First-principles data

HfZr3C4 (Pm-3m), +2% uniaxial strain along [111] | WC | electronic density of states near the Fermi level (within about 0.2 eV) 0.137 states/eV per atom
Co2Ni2SiGe3 (Pm) | RPBE | electronic density of states near the Fermi level (within about 0.2 eV) 0.345 states/eV per atom
rock-salt yttrium monosulphide | PBE | electronic density of states near the Fermi level (within about 0.2 eV) 0.460 states/eV per atom | average vF 8.636 10⁵ m/s | unscreened plasma energy averaged over polarisation directions 6.718 eV | directionally averaged resistivity–mean free path product 10.10 10⁻¹⁶ Ω m²
Pb2NbTiO6 (Pmm2) | LDA | electronic density of states near the Fermi level (within about 0.2 eV) 0.244 states/eV per atom
Mo2Co3Ni3 (P4mm), on the lattice of Fe2Co3Ni3 | SCAN | electronic density of states near the Fermi level (within about 0.2 eV) 1.061 states/eV per atom
Ag (Fm-3m) | TPSS (remark: doubtful) | electronic density of states near the Fermi level (within about 0.2 eV) 0.261 states/eV per atom
HfCd (P4/nmm), on the lattice of TiCd | LAK | electronic density of states near the Fermi level (within about 0.2 eV) 0.359 states/eV per atom | average vF 6.158 10⁵ m/s
MnZn (Pm-3m) | PBEsol | electronic density of states near the Fermi level (within about 0.2 eV) 0.511 states/eV per atom | average vF 3.078 10⁵ m/s | spin polarization near the Fermi level -49.77 % | largest single-site spin moment (m_max) 2.798 μ_B; vs measured: Mn0.50Zn0.50 (alloy, β1, CsCl type, Pm-3m): ordered moment 3.4 μB (for Mn, canted, total Mn moment, neutron diffraction)
Mn3IrN (Pm-3m) | r2SCAN (remark: doubtful) | electronic density of states near the Fermi level (within about 0.2 eV) 1.266 states/eV per atom
Zr2MoN3 (P-3m1), -2.4% uniaxial strain along [0001], other dimensions held | PBEsol | electronic density of states near the Fermi level (within about 0.2 eV) 0.502 states/eV per atom | E(ε) − E(0) 9.124 meV atom⁻¹ | uniaxial stress σ (positive in tension) -10.71 GPa
CsGaRe2O6 (P4/mmm), -3% biaxial strain in the (001) plane | PBEsol | electronic density of states near the Fermi level (within about 0.2 eV) 0.542 states/eV per atom | spin polarization near the Fermi level -32.46 % | largest single-site spin moment (m_max) 0.247 μ_B | mean biaxial stress (tension positive) -13.74 GPa
ErZrC4 (Pmmm) | PBEsol | electronic density of states near the Fermi level (within about 0.2 eV) 0.882 states/eV per atom | spin polarization near the Fermi level -77.26 % | largest single-site spin moment (m_max) 2.358 μ_B
Si2CGe (P3m1), +1% biaxial strain in the (0001) plane | PBEsol | electronic density of states near the Fermi level (within about 0.2 eV) 0.148 states/eV per atom | E(ε) − E(0) 1.892 meV atom⁻¹ | mean biaxial stress (tension positive) 2.169 GPa
MoReP2Br2 (P-6m2) | r2SCAN | electronic density of states near the Fermi level (within about 0.2 eV) 0.559 states/eV per atom
layered lithium nickelate (R-3m) | PW91 (remark: doubtful: the average over energy may be far from the value at the Fermi level itself, and can even change the other way) | electronic density of states near the Fermi level (within about 0.2 eV) 0.601 states/eV per atom
gallia (P-4m2) | PBEsol | electronic density of states near the Fermi level (within about 0.2 eV) 0.148 states/eV per atom
CoRhNiAl3 (P4mm), on the lattice of IrRhNiAl3 | PBE | electronic density of states near the Fermi level (within about 0.2 eV) 0.415 states/eV per atom | spin polarization near the Fermi level 15.28 % | largest single-site spin moment (m_max) 0.549 μ_B
HfVO4 (I-4m2), -1% biaxial strain in the (001) plane | PBE (remark: doubtful: the differences between the cells may be largely numerical noise or rounding) | electronic density of states near the Fermi level (within about 0.2 eV) 0.577 states/eV per atom
Ti3Hf2C2N3 (Imm2), +2% biaxial strain in the (001) plane | LAK | electronic density of states near the Fermi level (within about 0.2 eV) 0.327 states/eV per atom
LaFeSe3 (Pm-3m), on the lattice of LaFeS3 | SCAN | electronic density of states near the Fermi level (within about 0.2 eV) 0.785 states/eV per atom | spin polarization near the Fermi level -69.05 % | largest single-site spin moment (m_max) 2.525 μ_B
Au2B3 (P63/mmc) | revPBE (remark: doubtful) | electronic density of states near the Fermi level (within about 0.2 eV) 0.305 states/eV per atom
Co2C (Pnnm), +4.5% shear strain between [001] and [010] | r2SCAN | electronic density of states near the Fermi level (within about 0.2 eV) 0.900 states/eV per atom | E(ε) − E(0) 6.096 meV atom⁻¹ | shear stress σs 4.845 GPa
TaGe2 (I4/mmm) | LDA | electronic density of states near the Fermi level (within about 0.2 eV) 0.270 states/eV per atom | average vF 7.907 10⁵ m/s
Ag4PdCuSn2 (Pm), +0.75% biaxial strain in the (001) plane | r2SCAN | electronic density of states near the Fermi level (within about 0.2 eV) 0.290 states/eV per atom
α-titanium | LDA | electronic density of states near the Fermi level (within about 0.2 eV) 1.045 states/eV per atom
NaMoC3 (Pm-3m) | LDA | electronic density of states near the Fermi level (within about 0.2 eV) 0.687 states/eV per atom | elastic stiffness coefficient c11 387.3 GPa | elastic stiffness coefficient c12 29.98 GPa | elastic stiffness coefficient c44 -2.32 GPa
zinc-blende SnGe | PBEsol (remark: doubtful) | electronic density of states near the Fermi level (within about 0.2 eV) 0.065 states/eV per atom
Y2FeCo3B4 (C222), +3.6% uniaxial strain along [001] | r2SCAN | electronic density of states near the Fermi level (within about 0.2 eV) 0.347 states/eV per atom | E(ε) − E(0) 15.77 meV atom⁻¹ | uniaxial stress σ (positive in tension) 11.69 GPa
Au2AgSn2 (I41/amd) | PBE | electronic density of states near the Fermi level (within about 0.2 eV) 0.349 states/eV per atom
ZrTl (P4/nmm) | r2SCAN+rVV10 | electronic density of states near the Fermi level (within about 0.2 eV) 1.037 states/eV per atom | average vF 3.411 10⁵ m/s
Zr4InAlN2 (P-6m2), +2% biaxial strain in the (0001) plane | PBEsol | electronic density of states near the Fermi level (within about 0.2 eV) 0.385 states/eV per atom | E(ε) − E(0) 10.51 meV atom⁻¹ | mean biaxial stress (tension positive) 5.270 GPa
PdAu6BiIn2 (P3m1) | r2SCAN | electronic density of states near the Fermi level (within about 0.2 eV) 0.360 states/eV per atom